Computed values

Si0.5Ge0.5(100) with all dimers as OH–Si–Ge–H, alternating in orientation along the row, O atom (bonded to Ru, and to Si of the surface; one of 2 alike) of intact adsorbed RuO4, coverage 0.82 per nm²
functional: PBEsol ΔSCF on r²SCAN+rVV10 geometries
remark: its lab check passed, but had no case like this; one random arrangement of the alloy; at best metastable, as a reacted form is lower; a bond of the surface opens; less sure, as electrons probably drifted into a level that the hole pulls down
O 1s BE (vs. E_vac of the adsorbate-free surface, one-point calibration to experiment): 535.04 eV

gas-phase reaction Al(CH3CH(CH3)O)(CH3)2 + SiH3OH → Al(CH3CH(CH3)O)(OSiH3)(CH3) + CH4, second reactant: a molecular model of a lone silanol, in its smallest model; surface modeled: silica
functional: ωB97X-D3(BJ)
ΔS of reaction at 1 bar and 298 K: -49.8 J/(mol K)

a-SiO2 surface at a coverage of 4.1 OH/nm², band of the N-C stretch of CH2 bonded to C and N (mixed with the rock of CH3 bonded to C; C-C stretch of CH3 bonded to C; the 3rd highest in wavenumber of 3 such; one mode per cell) at the reacting site before the step O-H* + O-Hf(NEtMe)3* → (O)2Hf(NEtMe)2* + HNEtMe (earlier: Hf(NEtMe)4 binds at O-H and loses NEtMe as HNEtMe), 1.5 nm² cell
functional: r²SCAN+rVV10
remark: such values missed their lab check in r2SCAN+rVV10; one small patch, and a learned potential made the glass
harmonic normal-mode frequency: 885 cm^-1
harmonic wavenumber after deuteration (H → D): 721 cm^-1

initially bare TiN(100), then modified (N replaced by O: 1.4 per nm²), recoil ejection of O from the surface, kick along the outward normal to the O atom, which has 5 O-Ti bonds to the surface and lies 0.14 Å below the highest atom, 0.71 nm² cell at 0 K
functional: RPBE on r²SCAN geometries
remark: not checked against measurements
unrelaxed removal energy of neutral O (all atoms fixed): 7.25 eV

the reaction Al(C2H5)3* → Al(C2H5)2* + C2H5* on Al-terminated RuAl(100) precovered with 11.2 F per nm², 1.07 nm² cell
functional: harmonic transition-state theory on r²SCAN+rVV10//rev-vdW-DF2
remark: the same calculation in rev-vdW-DF2 missed its lab check on clean surfaces' barriers; the layer rearranges into a higher form than its reference, and a lower one may exist; it may split as it lands; may be too fast, as any rise to the separated fragments isn't counted
log10 k_fwd (s⁻¹) at 200 °C: 11.5
log10 k_fwd (s⁻¹) at 300 °C: 11.8
log10 k_fwd (s⁻¹) at 400 °C: 12.0

the reaction Ir(MeCp)(chd)* → Ir(cyclo[CH2CHCHCHCHCH])(MeCp)* + H* on Ir(211) precovered with 7.7 NH per nm², 1.82 nm² cell, chd: 1,3-cyclohexadiene
functional: optB88-vdW//rev-vdW-DF2
remark: the same calculation in rev-vdW-DF2 missed its lab check on clean surfaces' barriers; an adsorbate's ring lies on the surface, and has nearly left its metal; the barrier may be far too high, as the path may not begin at the reactant's lowest pose; the barrier may be too low, as DFT didn't follow the whole path; DFT didn't follow the whole path
energy barrier for the surface reaction from the adsorbed initial state: 1.55 eV

the reaction CH3OH* → CH3O* + H* on Ru(0001) precovered with 1.9 (MeCp) per nm², 1.59 nm² cell
functional: rev-vdW-DF2
O-H bond length in the transition state (breaking bond): 1.40 angstrom
transition-state imaginary-mode wavenumber with immobile slab atoms, sign dropped: 1138 cm^-1
transition-state net Bader charge of the adsorbate: -0.40 e
zero-point vibrational energy correction to the forward reaction barrier: -0.22 eV

amorphous Al2SiO5, reaction Si-O + H2 → Si-H + H-O of one molecule with one Si-O bond, at one 1.57 Å bond picked for a low transition state, with the attacked Si bonded to 4 O, and the leaving O to 1 Si and 1 Al at an angle of 147° to the bond
functional: r²SCAN on r²SCAN+rVV10 geometries
remark: barely checked against measurements; a learned potential made the glass; other bonds change too; probably about 0.2 eV too low, to judge by coupled cluster on molecules; the search is unsure in glasses with a metal; the highest of 2 saddles; the attacked bond doesn't fully break
ETS (vs. free gas + empty glass): 1.58 eV
barrier height from the molecule's lowest-energy configuration adjacent to the bond: 1.38 eV

otherwise clean GaN(10-10), reaction OH* + H* → O* + H2(g) (elimination from an adsorbed fragment; the group's H leaves with the other site's H, and its O atom bonds to that site) at two bonded surface atoms (Ga-OH and N-H), 1.32 nm² cell
functional: rev-vdW-DF2//r²SCAN+rVV10
remark: not checked against measurements
reaction energy ΔEr to the isolated products: 4.24 eV
ΔE(ads. products), pre-desorption reaction energy: 4.09 eV
energy required to desorb the gaseous product: 0.15 eV

Hf0.5Zr0.5O2/SiO2/Si(001), O atom (bonded to 2 Si at 1.63 to 1.65 Å with an angle of 166°; 4.7 Å from the defect's centre; 2.6 Å into the amorphous SiO2 from the Si/SiO2 interface at the channel's lower face) at an O vacancy (charge 0; 0.9 Å into the amorphous Hf0.5Zr0.5O2 from the SiO2/Hf0.5Zr0.5O2 interface nearest the channel's lower face) in a stack
functional: HSE06 ΔSCF
remark: atoms' shifts narrowly missed their lab check; one small model of the interface
O 1s binding energy shift with respect to the average peak position within the amorphous SiO2 on top of the channel without the defect: -0.04 eV

H interstitial near the Al2SiO5/GaN(0001) interface, 2.5 Å into the amorphous Al2SiO5 from interface 1, the Ga face, (0001), of GaN against Al2SiO5, bonded to 1 O at charge +1, bonded to 1 Al + 1 Si at charge -1
functional: r2SCAN
remark: one site in one model; shallow levels aren't counted
lowest-energy charge state over the entire GaN bandgap: 1 e

Cu_In defect near the interface between amorphous HfO2 and the amorphous In3GaZn2O8 beneath it, 0.6 Å into the amorphous In3GaZn2O8 from interface 2, at a site bonded to 6 O
functional: HSE06
remark: one site in one model; one charge is only metastable
thermodynamic charge-state transition energy (-1/-2) measured from the valence band top of amorphous In3GaZn2O8: 3.52 eV
CTL (-1/-2) depth below the a-In3GaZn2O8 CBM: -1.26 eV
thermodynamic charge-state transition energy (-1/-2) measured from the valence band top of amorphous HfO2: 3.51 eV
CTL (-1/-2) depth below the a-HfO2 CBM: 2.04 eV